First-principles data

At the r²SCAN with HSE06 band edges level, substitutional Li on the Zn site in rhombohedral MgZnO2 (space group R-3m, No. 166) (remark: further charges may be stable) shows an unpaired electron count at charge 0 of 1 and an unpaired electron count at charge -1 of 0.00.
At the r²SCAN with HSE06 band edges level, substitutional Nb on the Si site in orthorhombic CdSiAsP (space group I2_12_12_1, No. 24) shows an unpaired electron count at charge +1 of 0.00, an unpaired electron count at charge 0 of 1 and an unpaired electron count at charge -1 of 2.